- Zr3CoZn [C2/m]: r²SCAN Fermi-level density of states 1.05 per eV per atom
- Y4RhTe2Se [P2/m]: r²SCAN+rVV10 Fermi-level density of states 0.60 per eV per atom